Simulation summary

Within HSE06 hybrid DFT, a film with its surfaces parallel to the (10-10) planes of Y3Rh2Au3 (about 12 Å thick (on the ordered crystal's own axes), with Ru for the outermost Rh) is found to have a theoretical band gap of 0.0 eV.

Within HISS, hexagonal Zr4InC2S(11-20) in P-6m2 (8.4 Å film) is found to have a theoretical band gap of 0.0 eV.